First-principles data

Task: estimate the MACE-MPA-0 (machine-learned potential) result for Hf4PtZn (Cmmm, no. 65).
Answer: lowest optical phonon at the zone centre (negative if imaginary) 40.79 cm⁻¹

Q: What does PET-OMat-S (machine-learned potential) give for TiP-type MoC (at 12 GPa)?
A: The lowest optical phonon at the zone centre (negative if imaginary) is 128.0 cm⁻¹.

Task: estimate the DFT (PBEsol) result for Sc3GaO (Pmmm, no. 47).
Answer: phonon-limited resistivity at 300 K 30.3 μΩ cm

Task: estimate the DFT (PBEsol) result for Sc2Mn2Ni3Rh (Fmmm, no. 69).
Answer: formation energy -0.32 eV per atom

Q: What does DFT (PBEsol) give for MnFeIn2 (Fm-3m, no. 225) (remark: doubtful: the cell is unstable against strain in DFT)?
A: The elastic constant C11 is 84.39 GPa, the elastic constant C12 is 111.1 GPa and the elastic constant C44 is 63.99 GPa.

Q: What does AM05 give for ordered AlP0.5As0.5 (P-4m2, no. 115) (at 4 GPa)?
A: The volume is 20.6 Å³ per atom.

Task: estimate the PBEsol+DMFT result for Ni2AuIn3 (Cmmm, no. 65).
Answer: largest lasting moment of a d shell in the paramagnet 0.069 μB, largest instantaneous moment of a d shell 0.963 μB and mass enhancement of the quasiparticles 1.228

Q: What does DFT (PBEsol) give for MgHgZn2Se4 (I-42m)?
A: The elastic constant C33 is 77.32 GPa, the elastic constant C44 is 27.58 GPa, the Poisson's ratio (Hill average) is 0.340, the longitudinal speed of sound in a polycrystal is 3.842 km/s, the transverse speed of sound in a polycrystal is 1.890 km/s and the elastic Debye temperature is 216.8 K.

Task: estimate the r²SCAN+rVV10 result for W4Se5Te3 (P3m1) (+3% uniaxial strain along [1-100], other dimensions held) (remark: without LO-TO splitting).
Answer: highest zone-center phonon 295 cm⁻¹

Task: estimate the DFT (PBEsol) result for BaMgTe2 (R3m, no. 160) (remark: without LO-TO splitting).
Answer: highest zone-center phonon 221 cm⁻¹

Task: estimate the PET-OMAD-S (machine-learned potential) result for YIn2Te2S2 (Cm, no. 8).
Answer: formation energy -0.82 eV per atom

Q: What does DFT (r2SCAN) give for Li3Lu2ScS6 (P-31m, no. 162)?
A: The formation energy is -2.05 eV per atom.